First-principles data

Calculations on neutral V_O (3-fold site) in K₃CaHP₂O₈ (C2/m) (30-atom cell, from the pure elements) with DFT (PBEsol) yield a formation energy of 4.90 eV.
Calculations on neutral V_Ga (6-fold site) in Y₃Cu₂Ga₉ (C2/m) (28-atom cell, from the pure elements) with DFT (PBEsol) yield a formation energy of 1.09 eV.
With DFT-LDA, we obtain for neutral Seᵢ in ordered In₀.₅Ga₀.₅S₀.₁₂₅Se₀.₈₇₅ (P1) (32-atom cell, from the pure elements) (remark: doubtful: it includes the strain energy of another functional's geometry) a formation energy of 0.36 eV.
Calculations on neutral V_Na in Na₂PbGeSe₄ (Cm) (32-atom cell, from the pure elements) with hybrid DFT (HSE06) (remark: doubtful: it includes the strain energy of another functional's geometry) yield a formation energy of 2.96 eV.
Calculations on neutral V_Hf in HfZr₂CrN₄ (I4̄m2) (32-atom cell, from the pure elements) with DFT (r2SCAN) yield a formation energy of 3.22 eV.
With hybrid DFT (HSE06), we obtain for neutral W_Mo in ordered W₀.₇₅Mo₀.₂₅ (P4/mmm) (32-atom cell, W-rich) (remark: doubtful: it includes the strain energy of another functional's geometry) a formation energy of 0.02 eV.
Calculations on neutral V_Al in Pt₅AlSn (P4/mmm) (28-atom cell, from the pure elements) with WC (remark: doubtful: it includes the strain energy of another functional's geometry) yield a formation energy of 4.52 eV.
With PET-OMat-S (machine-learned potential), we obtain for a neutral Ga interstitial in In3Ga5P8 (Cm) (48-atom cell, from the pure elements) a formation energy of 2.44 eV.
Calculations on neutral Ga_Hf (site 1 of 2) in Hf₄GaSnN₂ (P6̄m2) (32-atom cell, from the pure elements) with mBEEF (remark: doubtful: it includes the strain energy of another functional's geometry) yield a formation energy of 3.19 eV.
With r²SCAN+D3(BJ), we obtain for neutral V_S (next to 3 Ta) in TaWS₄ (P6̄m2) (24-atom cell, from the pure elements) a formation energy of 3.03 eV.
With DFT (r2SCAN), we obtain for neutral Hᵢ in Ca₂Mg₅Y (I4/mmm) (32-atom cell, from the pure elements) a formation energy of -0.57 eV.
With r²SCAN+D3(BJ)-ATM, we obtain for a neutral C vacancy in NbAlC (P4/nmm) (48-atom cell, from the pure elements) (remark: doubtful) a formation energy of 0.17 eV.
Calculations on neutral V_Ga (site 1 of 4) in Ga₂AlNP₂ (Cm) (36-atom cell, from the pure elements) with r²SCAN+rVV10 yield a formation energy of 0.96 eV.
With DFT (PBEsol), we obtain for neutral Ge_In in ZnIn₂GeO₆ (C2/m) (40-atom cell, from the pure elements) a formation energy of 1.12 eV.
With SevenNet-0 (machine-learned potential), we obtain for neutral V_Sb in RhZnSb (F4̄3m) (24-atom cell, from the pure elements) a formation energy of 3.14 eV.
With DFT-LDA, we obtain for a neutral At vacancy (site 2 of 4) in CdAt3 (C2) (32-atom cell, Cd-rich) (remark: doubtful: it includes the strain energy of another functional's geometry) a formation energy of 0.74 eV.
Calculations on neutral V_Al (site 1 of 3) in In₂GaAl₃As₆ (P3m1) (36-atom cell, from the pure elements) with hybrid DFT (HSE06) (remark: doubtful: it includes the strain energy of another functional's geometry) yield a formation energy of 3.77 eV.
With DFT (PBEsol), we obtain for neutral V_Co (site 3 of 3) in Hf₂ZrCo₉ (C2/m) (36-atom cell, from the pure elements) a formation energy of 1.97 eV.
Calculations on neutral V_Zr (7-fold site) in Zr₂NiS₄ (Cm) (35-atom cell, from the pure elements) with r²SCAN+rVV10 yield a formation energy of 6.09 eV.
With SCAN+rVV10, we obtain for neutral V_Sb (next to 10 Hf) in Hf₁₀PtSb₅ (C2) (32-atom cell, from the pure elements) (remark: doubtful: it includes the strain energy of another functional's geometry) a formation energy of 4.30 eV.
With PET-OMat-S+D3(BJ) (machine-learned potential), we obtain for neutral V_Sr (site 2 of 2) in ordered Sr₂NBr₀.₅I₀.₅ (R3̄m) (32-atom cell, from the pure elements) a formation energy of 4.38 eV.
Calculations on a neutral O interstitial in LaPO4 (P6222) (36-atom cell, from the pure elements) with DFT (PBEsol) yield a formation energy of 1.70 eV.
With DFT-LDA, we obtain for neutral v_Nb (14-fold site) in Nb₃VRu₄ (P4/mmm) (32-atom cell, from the pure elements) (remark: doubtful: it includes the strain energy of another functional's geometry) a formation energy of 2.70 eV.
With DFT (PBEsol), we obtain for neutral V_Mo (next to 2 C and 1 N) in Mo₂Ru₂CN (Pm) (36-atom cell, from the pure elements) (remark: doubtful: it relaxed to a cell whose proportions differ from the given one's by over 8%) a formation energy of 2.67 eV.